monoclinic SrCuMnTe3 [P21/m], (001) surface plane, 9.0 Å thick film by optPBE-vdW (remark: doubtful: it includes the strain energy of another functional's geometry) → E_surf 0.35 J m-2
rhombohedral Fe6ZrGe4 [R-3m] by r²SCAN+rVV10 (remark: not the ground state) → ΔHf -0.24 eV/atom